Computed values

TaWMo2C4 in P2/m | HSE06 hybrid DFT | volume per atom: 10 Å³ per atom
Pb<sub>3</sub>ZnO<sub>4</sub> in Pmm2 | r2SCAN meta-GGA | CBM effective mass: 0.72 m_e
Ru<sub>7</sub>Nb in Fmm2 | HSE06 hybrid DFT (remark: doubtful: it includes the strain energy of another functional's geometry) | formation energy from the elements: -0.1 eV per atom
V<sub>2</sub>Al<sub>3</sub>Fe<sub>6</sub>Si in Cmmm | MACE-MPA-0 (machine-learned potential) | volume per atom: 11 Å³ per atom